First-principles data

compound, space group, case, method, remark, result
"hydrogen-covered (100) face of Si0.5Ge0.5 (2×1 phase, one H bound to each dimer atom)", -, "band of the symmetric Hf-Cl stretch of Cl bonded to Hf (one mode per cell) at the reacting site after the step Si-H* + HfCl4 → Si-HfCl3* + HCl, lateral cell size 1.2 nm²", DFT-PBEsol, not checked against measurements; one random arrangement of the alloy; the product may have lower forms, surface-normal component of the infrared intensity per cell 2.2 km/mol
the gas-phase reaction MoMe6 + NH3 → MoMe5(NH2) + CH4, -, -, ωB97M(2)//PBE0-D3(BJ), not checked against measurements, ΔrH(298 K) -81.8 kJ mol⁻¹
the gas-phase dissociative ionization e⁻ + ZnMe2(thf) → ZnMe2 + THF⁺ + 2 e⁻, -, thf: tetrahydrofuran, B2GP-PLYP-D3(BJ)//ωB97X-D3(BJ), not checked against measurements, thermodynamic energy threshold E_thr at 0 K 9.61 eV
4H-SiC, P63mc, "interstitial Ta, net spin 1 μB at charge 0 and 0 μB at charge -1", DD-r2SCAN + one-dimensional multiphonon theory with HSE06 coupling, "such values missed their lab check badly, and real capture can be far faster", "electron trapping cross-section at 300 K, direct multiphonon mechanism, trap charge 0 before capture 1.3e-15 cm²"